Simulation summary

| Formula | System | Functional | Remark | Result |
|---|---|---|---|---|
| gas-phase protolysis W((CH3)3CN)2(N(CH3)2)2 + HCOOH → W((CH3)3CN)2(N(CH3)2)(HCOO) + HN(CH3)2 | - | ωB97M-V//ωB97X-D3(BJ) | this method missed its lab check on transition metals' reaction enthalpies | reaction enthalpy at 298 K -37.6 kJ/mol; Gibbs energy of reaction at 100 °C and 1 bar -36.0 kJ/mol; Gibbs energy of reaction at 200 °C and 1 bar -36.0 kJ/mol; Gibbs energy of reaction at 300 °C and 1 bar -36.2 kJ/mol; Gibbs energy of reaction at 400 °C and 1 bar -36.3 kJ/mol |
| gas-phase oxygen transfer Pt(acac)2 + N2O → PtO(acac)2 + N2 | acac: acetylacetonate | PBE0-D3(BJ)//ωB97X-D3(BJ) | the same calculation in ωB97M-V missed its lab check on transition metals' reaction enthalpies | reaction enthalpy at 298 K 103.9 kJ/mol |
| oxidative addition [Ir(Me-amd)(CO)<sub>2</sub>] + CH<sub>3</sub>OH → [IrH(Me-amd)(CH<sub>3</sub>O)(CO)<sub>2</sub>] in the gas phase | Me-amd: N,N'-dimethylacetamidinate | PBE0-D3(BJ)//ωB97X-D3(BJ) | the same calculation in ωB97M-V missed its lab check on transition metals' reaction enthalpies; a species has a lower, rearranged form | reaction enthalpy at 298 K 19.8 kJ/mol |
| gas-phase formation of Sn(OOH)Cl<sub>3</sub> and HCl from SnCl<sub>4</sub> and H<sub>2</sub>O<sub>2</sub> by protonolysis | - | PW6B95-D3(BJ)//ωB97X-D3(BJ) | - | reaction enthalpy at 298 K 59.6 kJ/mol |
| the gas-phase abstraction YCl3 + CH3 → YCl2 + CH3Cl | - | ωB97M-V//ωB97X-D3(BJ) | this method missed its lab check on transition metals' reaction enthalpies | reaction enthalpy at 298 K 161.8 kJ/mol; Gibbs energy of reaction at 100 °C and 1 bar 158.5 kJ/mol; Gibbs energy of reaction at 200 °C and 1 bar 157.6 kJ/mol; Gibbs energy of reaction at 300 °C and 1 bar 156.9 kJ/mol; Gibbs energy of reaction at 400 °C and 1 bar 156.3 kJ/mol |
| gas-phase formation of Mo(CH<sub>3</sub>CH<sub>2</sub>O)Cl<sub>3</sub> and HCl from MoCl<sub>4</sub> and CH<sub>3</sub>CH<sub>2</sub>OH by protonolysis | - | PBE0-D3(BJ)//ωB97X-D3(BJ) | the same calculation in ωB97M-V missed its lab check on transition metals' reaction enthalpies | reaction enthalpy at 298 K 11.3 kJ/mol |
| gas-phase abstraction from AlCl3 by GeH3 to form AlCl2 and GeH3Cl | - | PBE0-D3(BJ)//ωB97X-D3(BJ) | - | reaction enthalpy at 298 K 65.5 kJ/mol |
| gas-phase formation of W(CH<sub>3</sub>O)<sub>2</sub>Cl<sub>3</sub> and HCl from W(CH<sub>3</sub>O)Cl<sub>4</sub> and CH<sub>3</sub>OH by protonolysis | - | PW6B95-D3(BJ)//ωB97X-D3(BJ) | the same calculation in ωB97M-V missed its lab check on transition metals' reaction enthalpies; strong spin-orbit coupling is left out | reaction enthalpy at 298 K -23.6 kJ/mol |